Computed values

reaction Ru(EtCp)2* → Ru(cyclo[C(CH2CH3)CCHCHCH])(EtCp)* + H* on Ru(10-15)
functional: harmonic transition-state theory on optB88-vdW//rev-vdW-DF2
remark: the same calculation in rev-vdW-DF2 missed its lab check on barriers; the barrier may be too low, as DFT didn't follow the whole path
log10 k_fwd (s⁻¹) at 200 °C: 8.1
log10 k_fwd (s⁻¹) at 300 °C: 8.9
log10 k_fwd (s⁻¹) at 400 °C: 9.4
log10 of the backward rate constant in site⁻¹ s⁻¹ at 300 °C and unit coverages: -11.5
log10 of the reactive sticking coefficient at 300 °C: 0.0

CH3C(O)CC(CH3)O ligand transfer from adsorbed Mo(CH3C(O)CC(CH3)O)(acac) to the Mo(110) surface leaving adsorbed Mo(acac), acac: acetylacetonate
functional: harmonic transition-state theory on RPBE//rev-vdW-DF2
remark: the barrier may be too low, as DFT didn't follow the whole path; the barrier may be far too high, as the path may not begin at the reactant's lowest pose; DFT didn't follow the whole path
log10 k_fwd (s⁻¹) at 200 °C: -3.4
log10 k_fwd (s⁻¹) at 300 °C: -0.5
log10 k_fwd (s⁻¹) at 400 °C: 1.6
log10 of the backward rate constant in site⁻¹ s⁻¹ at 300 °C and unit coverages: -3.1